Calculated properties

DLPNO-CCSD(T)/CBS//B3LYP-D4 plus ωB97M-V/SMD solvation predicts that the aqueous cleavage of the Si-C bond of Si(OH)3-CH=CH2 (a cluster model of a low-k film, as made or after a plasma) by OH⁻ (3 additional explicit H₂O, etchant at 1 mol L⁻¹, associative reaction path) (remark: this method missed its lab check) has a complexation free energy at 25 °C (reactant complex minus separated reactants) of -7.9 kJ/mol, a ΔG‡(TS1) vs. separated reactants (Si–O formation, 25 °C) of 51.0 kJ/mol, a ΔG$_{IM}$ relative to the sum of the isolated reactants (adduct intermediate, T = 25 °C) of 26.8 kJ/mol, a relative free energy of TS2 at 25 °C (Si-C cleavage and H transfer, separated reactants taken as zero) of 103.5 kJ/mol and a product-complex free energy at 25 °C, referenced to the free reactants of -100.9 kJ/mol.

ωB97M-V/C-PCM//B3LYP-D4 predicts that the aqueous SiF$_{3}$-CH$_{2}$SiH$_{3}$ + HF$_{2}$⁻ reaction (Si-C bond broken, SiC or SiCO cluster model) (3 additional explicit H₂O, etchant at 1 mol L⁻¹, associative reaction path) (remark: this method missed its lab check) has a complexation free energy at 25 °C (reactant complex minus separated reactants) of 31.1 kJ/mol, a ΔG‡(TS1) vs. separated reactants (Si–F formation, 25 °C) of 34.0 kJ/mol, a Gibbs free energy of the first intermediate (adduct) relative to the separated reactants at 25 °C of 4.7 kJ/mol, a ΔG(separated reactants → TS2) for Si–F bond formation with transfer of H at 25 °C of 30.3 kJ/mol, a ΔG of the second intermediate vs. separated reactants (adduct, 25 °C) of 30.3 kJ/mol and a Gibbs energy of the third transition state relative to the separated reactants (Si-C breaks and 3 H transfers, 25 °C) of 112.0 kJ/mol.

ωB97M-V/SMD//B3LYP-D4 gives the aqueous cleavage of the B-O bond of [B(OH)F2-OSiH3]⁻ (a cluster model of borosilicate glass) by water (helped by H3PO4) (3 further explicit waters, etchant at 1 mol/L, dissociative path) (remark: this method missed its lab check) a complexation free energy at 25 °C (reactant complex minus separated reactants) of 6.9 kJ/mol, a Gibbs energy of the first transition state relative to the separated reactants (B-O breaks and H transfer, 25 °C) of 69.3 kJ/mol, a G$_{INT}$ − ΣG(isolated reactants) at 25 °C for the bond-broken intermediate with the vacated site unoccupied of 59.2 kJ/mol and a product-complex free energy at 25 °C, referenced to the free reactants of 13.6 kJ/mol.

LC-ωPBE-D3(BJ)/SMD//B3LYP-D4 predicts that the Ta-O bond-breaking step in wet etching of Ta$_{2}$O$_{5}$ (modeled by the TaO(OH)$_{2}$-OTaO(OH)$_{2}$ cluster) by liquid water (neat H₂O, hydrolytic route, 3 added explicit H₂O) (remark: this method missed its lab check; includes the metal's uptake of water; the metal may hold too few waters; forms with a further bridge, which can be much lower, were left out) has a complexation free energy at 25 °C (reactant complex minus separated reactants) of -69.5 kJ/mol, an activation free energy ΔG‡ for breaking the Ta-O bond at 25 °C (referenced to infinitely separated reactants) of -6.7 kJ/mol and a product-complex free energy at 25 °C, referenced to the free reactants of -52.1 kJ/mol.

LC-ωPBE-D3(BJ)/SMD//B3LYP-D4 gives the aqueous cleavage of the Si-Ge bond of SiH(OH)2-GeH3 (a cluster model of SiGe) by water (3 further explicit waters, in pure water, associative path) (remark: this method missed its lab check) a complexation free energy at 25 °C (reactant complex minus separated reactants) of 9.5 kJ/mol, a Gibbs free energy of the first intermediate (adduct) relative to the separated reactants at 25 °C of 54.6 kJ/mol, a G$_{rel}$(TS2) at 25 °C (Si–Ge bond rupture, isolated reactants = 0) of 92.8 kJ/mol, a ΔG of the second intermediate vs. separated reactants (bond broken, new group bound to the center, 25 °C) of 80.7 kJ/mol, a relative free energy ΔG of the bond-cleaved intermediate Int3 bearing a new group on the centre at 25 °C (separated reactants taken as zero) of 69.7 kJ/mol and a product-complex free energy at 25 °C, referenced to the free reactants of -78.7 kJ/mol.

ωB97M-V/C-PCM//B3LYP-D4 gives the aqueous oxidation of the Si-Si bond of Si(AsH2)(SiH3)(OH)-SiH3 (a cluster model of silicon with arsenic) by peracetic acid (3 further explicit waters, etchant at 1 mol/L, multistep oxidation) (remark: this method missed its lab check) a complexation free energy at 25 °C (reactant complex minus separated reactants) of 25.2 kJ/mol, a free energy of TS1 (Si–O formation with H transfer) relative to the isolated reactants at 25 °C of 79.6 kJ/mol, a ΔG$_{IM}$ relative to the sum of the isolated reactants (adduct intermediate, T = 25 °C) of 72.9 kJ/mol, a Gibbs free energy of TS2 (Si–O bond formation, Si–Si and O–O bond cleavage) relative to the separated reactants at 25 °C of 92.5 kJ/mol and a product-complex free energy at 25 °C, referenced to the free reactants of -507.8 kJ/mol.

PBE0-D3(BJ)/SMD//B3LYP-D4 gives the aqueous Si(OH)$_{3}$-OSi(OH)$_{3}$ + F⁻ reaction (Si–O cleavage, SiO$_{2}$ cluster model) (4 additional explicit H₂O, etchant at 1 mol L⁻¹, associative reaction path) (remark: this method missed its lab check) a complexation free energy at 25 °C (reactant complex minus separated reactants) of -18.9 kJ/mol, a ΔG‡(TS1) vs. separated reactants (Si–F formation, 25 °C) of 21.8 kJ/mol, a ΔG$_{IM}$ relative to the sum of the isolated reactants (adduct intermediate, T = 25 °C) of 3.8 kJ/mol, a G$_{rel}$(TS2) at 25 °C (Si–O bond rupture, isolated reactants = 0) of 44.3 kJ/mol and a product-complex free energy at 25 °C, referenced to the free reactants of 8.8 kJ/mol.

r2SCAN-D4/SMD//B3LYP-D4 gives the cleavage of the Si–Ge bond by aqueous HF$_{2}$⁻ in the SiH(GeH$_{3}$)F-GeH$_{3}$ cluster model of SiGe (3 additional explicit H₂O, etchant at 1 mol L⁻¹, associative reaction path) (remark: this method missed its lab check) a complexation free energy at 25 °C (reactant complex minus separated reactants) of 23.1 kJ/mol, a Gibbs free energy of the first intermediate (adduct) relative to the separated reactants at 25 °C of 15.9 kJ/mol, a ΔG of the second intermediate vs. separated reactants (bond broken, new group bound to the center, 25 °C) of 42.4 kJ/mol, a third transition-state free energy at 25 °C for silicon–fluorine bond formation with hydrogen transfer, referenced to infinitely separated reactants of 41.3 kJ/mol, a relative free energy ΔG of the bond-cleaved intermediate Int3 bearing a new group on the centre at 25 °C (separated reactants taken as zero) of 27.1 kJ/mol and a fourth transition-state free energy with respect to infinitely separated reactants (2 hydrogen transfers, 25 °C) of 23.9 kJ/mol.

LC-ωPBE-D3(BJ)/SMD//B3LYP-D4 gives Ga-As bond breaking by acid hydrolysis (H$_{3}$O⁺, aqueous) in the Ga(OH)$_{2}$(H$_{2}$O)-AsH$_{2}$ cluster model of GaAs (1 further explicit water, etchant at 1 mol/L, hydrolysis) (remark: this method missed its lab check; includes the metal's uptake of water; the metal may hold too few waters; with so few waters the separated reactants lie too high, so the etchant seems too reactive) a complexation free energy at 25 °C (reactant complex minus separated reactants) of -18.7 kJ/mol, a ΔG(TS1) vs. separated reactants (H transfer, 25 °C) of 35.8 kJ/mol, a G$_{rel}$ of the intermediate (bond retained, no new ligand but H₂O on the metal, T = 25 °C, isolated reactants as zero) of -14.4 kJ/mol and a product-complex free energy at 25 °C, referenced to the free reactants of 0.4 kJ/mol.

LC-ωPBE-D3(BJ)/SMD//B3LYP-D4 predicts that HCl-induced splitting of Ge(OH)$_{2}$F-OGe(OH)$_{3}$ (GeO$_{2}$ model cluster) at its Ge–O bond under aqueous conditions (with 3 extra water molecules treated explicitly, 1 mol L⁻¹ preassembled etchant, via an associative pathway) (remark: this method missed its lab check) has a complexation free energy at 25 °C (reactant complex minus separated reactants) of 10.8 kJ/mol, a ΔG‡(TS1) vs. separated reactants (Ge–Cl formation, 25 °C) of 15.3 kJ/mol, a Gibbs free energy of the first intermediate (adduct) relative to the separated reactants at 25 °C of 4.9 kJ/mol, a relative Gibbs energy of TS2 (hydrogen transfer, 25 °C, separated reactants as zero) of 12.5 kJ/mol, a ΔG of the second intermediate vs. separated reactants (adduct, 25 °C) of 10.9 kJ/mol and a G$_{rel}$ of the 3rd TS (Ge-O bond-breaking step, T = 25 °C, zero at isolated reactants) of 32.9 kJ/mol.

LC-ωPBE-D3(BJ)/SMD//B3LYP-D4 gives the aqueous cleavage of the Ga-O bond of GaF2(H2O)-OGa(OH)2(H2O) (a cluster model of Ga2O3) by H2O2 (keeping its O-O bond) (3 further explicit waters, etchant at 1 mol/L, a path on which the metal first binds the new group) (remark: this method missed its lab check; includes the metal's uptake of water; the metal may hold too few waters; forms with a further bridge, which can be much lower, were left out) a complexation free energy at 25 °C (reactant complex minus separated reactants) of -9.9 kJ/mol, a ΔG‡(TS1) vs. separated reactants (Ga–O formation, 25 °C) of 8.2 kJ/mol, a Gibbs energy with respect to the infinitely separated reactants of the intermediate with the bond intact and a new group other than water coordinated to the metal at 25 °C of -1.3 kJ/mol, a G$_{rel}$(TS2) at 25 °C (Ga–O bond rupture, isolated reactants = 0) of 40.3 kJ/mol and a product-complex free energy at 25 °C, referenced to the free reactants of 23.4 kJ/mol.

ωB97M-V/SMD//B3LYP-D4 predicts that the aqueous oxidation of the Si-H bond of Si(AsH2)(SiH3)(OH)-H (a cluster model of silicon with arsenic) by peracetic acid (one-step oxidation, [etchant] = 1 M, 3 extra explicit H2O) (remark: this method missed its lab check) has a complexation free energy at 25 °C (reactant complex minus separated reactants) of 17.1 kJ/mol, a Gibbs energy of the transition state relative to the separated reactants (Si-O forms, H-O forms, Si-H breaks, O-O breaks and H transfer, 25 °C) of 116.1 kJ/mol and a product-complex free energy at 25 °C, referenced to the free reactants of -428.7 kJ/mol.

r2SCAN-D4/SMD//B3LYP-D4 gives the aqueous cleavage of the W-O bond of WO2(OH)-OWO2OH (a cluster model of WO3) by OH⁻ (no further explicit waters, etchant at 1 mol/L, hydrolysis) (remark: this method missed its lab check; includes the metal's uptake of water; the metal may hold too few waters; with so few waters the separated reactants lie too high, so the etchant seems too reactive; forms with a further bridge, which can be much lower, were left out) a complexation free energy at 25 °C (reactant complex minus separated reactants) of -153.3 kJ/mol, an activation free energy ΔG‡ for breaking the W-O bond at 25 °C (referenced to infinitely separated reactants) of -135.0 kJ/mol and a product-complex free energy at 25 °C, referenced to the free reactants of -140.0 kJ/mol.

DLPNO-CCSD(T)/CBS//B3LYP-D4 plus ωB97M-V/SMD solvation gives the OH⁻-induced splitting of the Si–N bond of the water-solvated silicon nitride cluster Si(NH$_{2}$)$_{3}$-NH$_{2}$ (3 additional explicit H₂O, etchant at 1 mol L⁻¹, associative reaction path) (remark: this method missed its lab check) a complexation free energy at 25 °C (reactant complex minus separated reactants) of 32.9 kJ/mol, a ΔG‡(TS1) vs. separated reactants (Si–O formation, 25 °C) of 74.5 kJ/mol, a Gibbs free energy of the first intermediate (adduct) relative to the separated reactants at 25 °C of 44.6 kJ/mol, a relative Gibbs energy of TS2 (hydrogen transfer, 25 °C, separated reactants as zero) of 47.9 kJ/mol, a ΔG of the second intermediate vs. separated reactants (adduct, 25 °C) of 32.2 kJ/mol and a product-complex free energy at 25 °C, referenced to the free reactants of -36.2 kJ/mol.

PBE0-D3(BJ)/SMD//B3LYP-D4 predicts that the cleavage of the Si–O bond by aqueous OH⁻ in the Si(OH)$_{2}$F-OSi(OH)$_{3}$ cluster model of SiO$_{2}$ (no further explicit waters, etchant at 1 mol/L, associative path) (remark: this method missed its lab check; with so few waters the separated reactants lie too high, so the etchant seems too reactive) has a complexation free energy at 25 °C (reactant complex minus separated reactants) of -83.8 kJ/mol, a free energy of TS1 (Si–O formation with H transfer) relative to the isolated reactants at 25 °C of -47.0 kJ/mol, a ΔG$_{IM}$ relative to the sum of the isolated reactants (adduct intermediate, T = 25 °C) of -83.2 kJ/mol, a G$_{rel}$(TS2) at 25 °C (Si–O bond rupture, isolated reactants = 0) of -46.9 kJ/mol and a product-complex free energy at 25 °C, referenced to the free reactants of -67.3 kJ/mol.

ωB97M-V/C-PCM//B3LYP-D4 predicts that the aqueous cleavage of the Si-O bond of Si(OH)3-OAl(OH)3⁻ (a cluster model of a silicate of Al) by acid hydrolysis with H3O⁺ (3 further explicit waters, etchant at 1 mol/L, associative path) (remark: this method missed its lab check; includes the metal's uptake of water; the metal may hold too few waters; forms with a further bridge, which can be much lower, were left out) has a complexation free energy at 25 °C (reactant complex minus separated reactants) of -38.4 kJ/mol, a Gibbs free energy of the first intermediate (adduct) relative to the separated reactants at 25 °C of 27.7 kJ/mol, a G(TS2, 2 H transfers) − G(separated reactants) at 25 °C of 50.2 kJ/mol, a ΔG of the second intermediate vs. separated reactants (adduct, 25 °C) of 39.6 kJ/mol and a product-complex free energy at 25 °C, referenced to the free reactants of -8.1 kJ/mol.